Simulation summary

Crystal  Space group  System  Functional  Result
VMo2  I4/mmm  neutral molybdenum vacancy, 27-atom simulation cell  HSE  density of states N(E) averaged over approximately E_F ± 0.4 eV 0.541 states/eV per atom
TiMo2Ge6  C222  -  GGA-PBEsol  formation energy per atom -0.32 eV atom⁻¹